Simulation summary

La4RuPd3 (space group Pmm2) by r²SCAN => colour CIELAB (L*) 77, colour CIELAB (a*) 0.00, colour CIELAB (b*) 5, colour CIELAB (C*) 5